1. Ta2CuAl3 in R-3m: EAM (force field) (remark: doubtful: it relaxed to a cell whose proportions differ from the given one's by over 8%) bulk modulus 116 GPa
2. NbN in I41md, +2.4% biaxial strain in the (001) plane: PBEsol calculated minimum direct band gap 0.447 eV
3. GaSBr in Pmn21: r2SCAN+D3(BJ) (remark: without LO-TO splitting) highest phonon wavenumber at q = 0 (without LO–TO splitting) 360 cm-1
4. NbWB2 in Pmc21: SG4 formation energy from the elements -0.68 eV per atom
5. Cs2LaBiTe4 in P2/m: HISS calculated bandgap 2.22 eV
6. Al2TaAsO8 in Cmmm: r²SCAN mean atomic volume 9.6 Å³ per atom
7. LuRu in Pm-3m: PBEsol density of states within about 0.2 eV of the Fermi energy 1.073 states/eV per atom, mean carrier speed at the Fermi energy 4.783 10⁵ m/s, direction-averaged Drude plasma frequency 7.266 eV, direction-averaged ρλ 6.537 10⁻¹⁶ Ω m²
8. ordered Al0.5In1.5GeS in C2: r²SCAN formation energy from the elements -0.40 eV per atom
9. A15 Nb3Ga in Pm-3n: HISS density of states within about 0.2 eV of the Fermi energy 1.146 states/eV per atom
10. GaAlAsBi in P3m1, on the lattice of GaAlAsSb: PBEsol density of states within about 0.2 eV of the Fermi energy 0.118 states/eV per atom
11. NaMg2AlS4 in I-42m, +2.4% (100) biaxial strain: r²SCAN c-axis length 10.39 Å, density 2.034 g cm⁻³, avg. NN distance rNN 2.374 Å, min. Mg–1NN distance 2.474 Å, first-shell Mg bond distance (max.) 2.491 Å, strain along the (100) plane normal -2.665 %
12. RbHgAlF6 in P312, on the lattice of RbHgGaF6: HISS+SOC (remark: without LO-TO splitting) highest phonon wavenumber at q = 0 (without LO–TO splitting) 553 cm-1
13. ordered Cd2Ta0.5Nb0.5N3 in C2: HISS θD^el 311.4 K
14. SrPbHf2S5O in Imm2: r²SCAN calculated bandgap 1.04 eV
15. Zr4AuGe in I422: PBEsol product of resistivity and electron mean free path in the ab plane 14.22 10⁻¹⁶ Ω m², bulk resistivity × MFP, c direction 12.02 10⁻¹⁶ Ω m², Hill-averaged Poisson ratio 0.349, longitudinal wave velocity of the polycrystalline aggregate 4.605 km/s, S-wave velocity of the polycrystalline material 2.219 km/s, θD^el 273.4 K
16. FrGaO2 in I-42d: r²SCAN hole effective mass (harmonic mean over directions) 2.463 m_0, GH 32.23 GPa, Hill-averaged Young's modulus 84.57 GPa, C11 143.5 GPa, C12 31.03 GPa
17. Pb2CdI6 in P-31m, at 3 GPa: rVV10 lowest optical-branch frequency at the BZ center (negative for an imaginary mode) 11.10 cm-1
18. Hf2S in P63/mmc, -1.5% (0001) biaxial strain: rSCAN strain energy Es 7.660 meV per atom, average in-plane stress (tensile positive) -3.792 GPa
19. Al3As2Sb in P3m1: PBEsol S-wave velocity of the polycrystalline material 2.985 km/s, θD^el 338.4 K
20. Ti2Ta3 in C2/m: HSE06 lowest optical-branch frequency at the BZ center (negative for an imaginary mode) -92.82 cm-1
21. HfTiGe2C4 in P3m1, on the lattice of HfTiSi2C4: r²SCAN lowest optical-branch frequency at the BZ center (negative for an imaginary mode) 34.99 cm-1, average electronic part of the relative permittivity 11.38, isotropically averaged refractive index n(λ → ∞) 3.374
22. Lu2CuO4 in Cmce, lattice fixed to that of La2CuO4: PBEsol lowest optical-branch frequency at the BZ center (negative for an imaginary mode) -190.2 cm-1
23. PdAuAgGa in I-4m2: r²SCAN density 12.47 g cm⁻³, avg. NN distance rNN 2.808 Å, unit-cell edge length a 4.066 Å, c-axis length 7.751 Å, Ga-site bond length averaged over the 12 nearest neighbours 2.831 Å
24. MgZn5Te6 in P3m1, +0.8% (10-10) biaxial strain: PBEsol mean atomic volume 29.0 Å³ per atom